DFT results

| Compound | Space group | System | Method | Result |
|---|---|---|---|---|
| Al3N2As | R32 | - | TASK | reciprocal of the direction-averaged inverse hole effective mass 1.833 m_e |
| Ca2Si3O8 | C2/m | +0.5% (001) biaxial strain | B3PW91 | computed Eg^dir 6.911 eV; median optical excitation energy 14.88 eV |